{"formula": "CSe2", "sg": "#205", "xc": "r2SCAN+rVV10", "hole effective mass (harmonic mean over directions) [m₀]": 1.164}
{"formula": "K3AlP2", "sg": "C2/c", "xc": "LMBJ", "remark": "doubtful", "hole effective mass (harmonic mean over directions) [m₀]": 2.672}
{"formula": "TaCoSi", "sg": "#216", "xc": "WC", "remark": "doubtful", "hole effective mass (harmonic mean over directions) [m₀]": 0.670}
{"formula": "ordered Cs0.5Na0.5ZnP", "sg": "#99", "xc": "r2SCAN", "hole effective mass (harmonic mean over directions) [m₀]": 0.493}
{"formula": "BaSr2Mg3O6", "sg": "#5", "case": "shear strain of +1.5% between the [100] and [010] directions", "xc": "r2SCAN+D3(BJ)-ATM+SOC", "hole effective mass (harmonic mean over directions) [m₀]": 2.908}
{"formula": "ordered CuGa0.5Al0.5O2", "sg": "#164", "case": "under biaxial strain of -0.8% in the (0001) plane", "xc": "r2SCAN", "remark": "doubtful: two programs disagree under PBEsol", "hole effective mass (harmonic mean over directions) [m₀]": 4.723, "half-trace of the in-plane stress tensor (compression negative) [GPa]": -2.778}
{"formula": "YGaBr6", "sg": "#225", "xc": "LDA", "remark": "doubtful", "hole effective mass (harmonic mean over directions) [m₀]": 1.091}
{"formula": "ZnAt2", "sg": "#186", "xc": "r2SCAN+rVV10", "hole effective mass (harmonic mean over directions) [m₀]": 0.480}